Computed values

DD-PBE0 on HSE06 geometries predicts that Sc on Hf's site next to a vacancy of O in HfZrO4 (Pc) (polar orthorhombic phase, Hf and Zr in alternate (001) planes, charge +2, spin 1/2, on the O site with 2 Hf and 1 Zr at a mean 2.11 Å, about C1 symmetry, nucleus: O with 2 Zr at 2.02 to 2.30 Å and 1 Hf at 2.11 Å, 2.54 Å from the atom with the most spin) (remark: the sign means little, as η is near 1) has a quadrupolar coupling constant χ of oxygen-17 of 2.13 MHz.

DD-PBE0 on HSE06 geometries predicts that Ti on Hf's site next to interstitial O in monoclinic HfO2 (P21/c) (charge -1, spin 1/2, about C1 symmetry, nucleus: O with 3 Hf at 2.05 to 2.10 Å, 4.43 Å from the atom with the most spin) (remark: this charge is never the stable one; the sign means little, as η is near 1) has a quadrupolar coupling constant χ of oxygen-17 of -0.84 MHz.

r2SCAN on HSE06 geometries gives the Ta–Ge complex (Ta(Zr)–Ge(Zr)) in monoclinic O₂Zr (P2₁/c) (charge 0, spin 1/2, about C1 symmetry, nucleus: O with 1 Ge at 1.84 Å and 2 Zr at 2.12 to 2.16 Å, 1.84 Å from the atom with the most spin) (remark: this charge is never the stable one) a quadrupolar coupling constant χ of oxygen-17 of -4.46 MHz and a spin density integrated over the atom's Voronoi cell of 0.079 electrons.

r2SCAN on HSE06 geometries gives a Sn atom occupying a Hf lattice site (Sn(Hf)) in zircon-type HfO₄Si (charge -1, spin 1/2, about D2d symmetry, nucleus: O with 1 Si at 1.62 Å and 2 Hf at 2.08 to 2.32 Å, 4.59 Å from the atom with the most spin, mean of 4 alike) (remark: this charge is never the stable one) a quadrupolar coupling constant χ of oxygen-17 of -2.68 MHz and a spin density integrated over the atom's Voronoi cell of 0.009 electrons.